DFT results

According to r2SCAN+rVV10, an MFM capacitor at V = 0 (film: Pca21 Hf0.5Zr0.5O2 (001), both electrodes: TiN (111) with Ti termination) (8 cation planes thick, ordered alloy, rock-salt TiN strained to fit the film, abrupt single-domain model, polarization counted from cubic fluorite, with Y in place of all the outermost cations and 1/2 O removed for each outermost cation at its top interface, polarized away from the top interface, planes counted from the interface that the polarization points away from) (remark: not checked against measurements; the film became distorted at an interface) has a cation–anion polar displacement along the film normal in cation plane 2 of 0.34 Å, a cation–anion polar displacement along the film normal in cation plane 3 of 0.22 Å, a cation–anion polar displacement along the film normal in cation plane 4 of 0.22 Å, a cation–anion polar displacement along the film normal in cation plane 5 of 0.22 Å, a cation–anion polar displacement along the film normal in cation plane 6 of 0.22 Å and a cation–anion polar displacement along the film normal in cation plane 7 of 0.14 Å.

According to r2SCAN+rVV10, an MFM capacitor at V = 0 (film: Pca21 ZrO2 (001), both electrodes: Mo (110)) (8 cation planes thick, bcc Mo strained to fit the film, abrupt single-domain model, polarization counted from cubic fluorite, with 1/2 O removed for each outermost cation at its top interface, polarized toward the top interface, planes counted from the interface that the polarization points away from) (remark: not checked against measurements) has a cation–anion polar displacement along the film normal in cation plane 2 of 0.25 Å, a cation–anion polar displacement along the film normal in cation plane 3 of 0.27 Å, a cation–anion polar displacement along the film normal in cation plane 4 of 0.27 Å, a cation–anion polar displacement along the film normal in cation plane 5 of 0.27 Å, a cation–anion polar displacement along the film normal in cation plane 6 of 0.28 Å and a cation–anion polar displacement along the film normal in cation plane 7 of 0.27 Å.

At the r2SCAN+rVV10 level, an MFM capacitor at V = 0 (film: Pca21 Hf0.5Zr0.5O2 (001), both electrodes: ZrB2 (0001) with Zr termination) (8 cation planes thick, ordered alloy, AlB2-type ZrB2 strained to fit the film, abrupt single-domain model, polarization counted from cubic fluorite, polarized from bottom to top, with one O moved from the film's outermost layer into the electrode at the top interface, one per 79 Å², neutral cell, planes counted from the interface that the polarization points away from) (remark: not checked against measurements; the moved atom left the layer that it was put in; the film became distorted at an interface) shows a cation–anion polar displacement along the film normal in cation plane 2 of 0.25 Å, a cation–anion polar displacement along the film normal in cation plane 3 of 0.27 Å, a cation–anion polar displacement along the film normal in cation plane 4 of 0.27 Å, a cation–anion polar displacement along the film normal in cation plane 5 of 0.27 Å, a cation–anion polar displacement along the film normal in cation plane 6 of 0.27 Å and a cation–anion polar displacement along the film normal in cation plane 7 of 0.21 Å.

At the r2SCAN+rVV10 level, a shorted capacitor of polar (Pca21) HfO2 (001) between Ti-ended TiN(111) electrodes (8 cation planes thick, rock-salt TiN strained to fit the film, abrupt single-domain model, polarization counted from cubic fluorite, with 1/2 O added and 1/2 H added for each outermost cation at its top interface, polarized toward the top interface, planes counted from the interface that the polarization points away from) (remark: not checked against measurements) shows a cation–anion polar displacement along the film normal in cation plane 2 of 0.27 Å, a cation–anion polar displacement along the film normal in cation plane 3 of 0.28 Å, a cation–anion polar displacement along the film normal in cation plane 4 of 0.28 Å, a cation–anion polar displacement along the film normal in cation plane 5 of 0.29 Å, a cation–anion polar displacement along the film normal in cation plane 6 of 0.29 Å and a cation–anion polar displacement along the film normal in cation plane 7 of 0.29 Å.

At the r2SCAN+rVV10 level, an MFM capacitor at V = 0 (film: Pca21 Hf0.5Zr0.5O2 (001), both electrodes: Mo (110)) (8 cation planes thick, ordered alloy, bcc Mo strained to fit the film, abrupt single-domain model, polarization counted from cubic fluorite, with Ta in place of the metal of the electrode's first plane at its top interface, polarized away from the top interface, planes counted from the interface that the polarization points away from) (remark: not checked against measurements) shows a cation–anion polar displacement along the film normal in cation plane 2 of 0.28 Å, a cation–anion polar displacement along the film normal in cation plane 3 of 0.29 Å, a cation–anion polar displacement along the film normal in cation plane 4 of 0.29 Å, a cation–anion polar displacement along the film normal in cation plane 5 of 0.30 Å, a cation–anion polar displacement along the film normal in cation plane 6 of 0.30 Å and a cation–anion polar displacement along the film normal in cation plane 7 of 0.29 Å.

At the r2SCAN+rVV10 level, an MFM capacitor at V = 0 (film: Pca21 HfO2 (001), both electrodes: W (110)) (8 cation planes thick, bcc W strained to fit the film, abrupt single-domain model, polarization counted from cubic fluorite, with 1/2 O removed and 1/2 N added for each outermost cation at its top interface, polarized toward the top interface, planes counted from the interface that the polarization points away from) (remark: not checked against measurements) shows a cation–anion polar displacement along the film normal in cation plane 2 of 0.26 Å, a cation–anion polar displacement along the film normal in cation plane 3 of 0.27 Å, a cation–anion polar displacement along the film normal in cation plane 4 of 0.27 Å, a cation–anion polar displacement along the film normal in cation plane 5 of 0.28 Å, a cation–anion polar displacement along the film normal in cation plane 6 of 0.27 Å and a cation–anion polar displacement along the film normal in cation plane 7 of 0.27 Å.